Simulation summary

Crystal; Case; Method; Remark; O K-edge absorption onset shift relative to the same atom without the defect [eV]; ΔE_centroid (O K-edge XAS, relative to the same atom without the defect) [eV]
am-InGaZnO4; "O atom (neighbours Ga at 1.91 Å (which has 5 O), In at 2.11 Å (5 O), In at 2.15 Å (6 O); 2.41 Å from the defect) at an O vacancy (charge 0; the missing O was bonded to 1 In and 3 Ga; nearest metals Ga at 1.8 Å, Ga at 2.3 Å, Ga at 2.3 Å, In at 2.4 Å and Ga at 3.6 Å)"; r2SCAN with a full core hole; "such values missed their lab check; a learned potential made the glass; it may ionize in a larger cell"; -0.27; -0.03